Computed values

| Formula | System | Method | Remark | Result |
|---|---|---|---|---|
| clean a-HfO2 slab | C atom (in CH3O; bonded to 3 H and O) of reacted MeOH (split into CH3O (on Hf) and H (on O)), coverage 0.84 per nm² | r2SCAN ΔSCF on r2SCAN+rVV10 geometries | its lab check passed, but had no case like this; one small patch, and a learned potential made the glass; other products may be lower | C 1s core-level binding energy (CLBE, from the surface's pre-adsorption vacuum level, aligned to one measured peak) 291.06 eV |
| low-cristobalite SiO2 (101) facet carrying trimethylsilyloxy groups at 2.4/nm² and OH at 2.4/nm² | C atom (in a molecule with no bond to the surface; bonded to 3 H and N; C-N 1.46 Å) of intact adsorbed Sn(NMe2)4, coverage 0.61 per nm² | r2SCAN ΔSCF on r2SCAN+rVV10 geometries | its lab check passed, but had no case like this; one of several forms of this termination; at best metastable, as a reacted form is lower | C 1s core-level binding energy (CLBE, from the surface's pre-adsorption vacuum level, aligned to one measured peak) 289.75 eV |
| (0001) face of ruthenium with 25% of its hcp hollows filled by oxygen in a 2×2 superstructure | C atom (in a molecule with no bond to the surface; bonded to 3 H and O) of intact adsorbed SiMe3(OMe), coverage 0.99 per nm² | RPBE ΔSCF on r2SCAN+rVV10 geometries | its lab check passed, but had no case like this | EB(C 1s) (EF = 0, calibrated to one experimental line) 286.08 eV |
| monoclinic ZrO2(-111) hydroxylated to 4.5 bridged OH groups/nm² | C atom (bonded to 2 H, N and C) of intact adsorbed (3-aminopropyl)triethoxysilane, coverage 0.75 per nm² | PBEsol ΔSCF on r2SCAN+rVV10 geometries | its lab check passed, but had no case like this; a bond of the surface opens | C 1s core-level binding energy (CLBE, from the surface's pre-adsorption vacuum level, aligned to one measured peak) 290.55 eV |
| bare GaN(10-10) | C atom (bonded to H, N and 2 C; one of 2 alike) of intact adsorbed SiH3(NiPr2), coverage 1.01 per nm² | r2SCAN ΔSCF on r2SCAN+rVV10 geometries | its lab check passed, but had no case like this; at best metastable, as a reacted form is lower | C 1s core-level binding energy (CLBE, from the surface's pre-adsorption vacuum level, aligned to one measured peak) 291.34 eV |
| β-Si3N4(0001) with 6.0 OH and 6.0 NH per nm² | C atom (in C12H33HfN4; bonded to 3 H and N; C-N 1.48 Å) of reacted Hf(NEtMe)4 (turned into C12H33HfN4 (with H from the slab, on O)), coverage 0.67 per nm² | HSE06 ΔSCF on r2SCAN+rVV10 geometries | its lab check passed, but had no case like this; the surface is metastable, as it has a lower form; other products may be lower | C 1s core-level binding energy (CLBE, from the surface's pre-adsorption vacuum level, aligned to one measured peak) 291.73 eV |
| bare W(110) | C atom (bonded to 2 H and 2 C; C-C 1.52 Å) of intact adsorbed BuNH2, coverage 0.88 per nm² | RPBE ΔSCF on r2SCAN+rVV10 geometries | its lab check passed, but had no case like this | EB(C 1s) (EF = 0, calibrated to one experimental line) 285.07 eV |
| bare Ir(111) surface | C atom (bonded to 3 H and C; one of 3 alike) of intact adsorbed tBuNH2, coverage 0.98 per nm² | RPBE ΔSCF on r2SCAN+rVV10 geometries | its lab check passed, but had no case like this | EB(C 1s) (EF = 0, calibrated to one experimental line) 284.41 eV |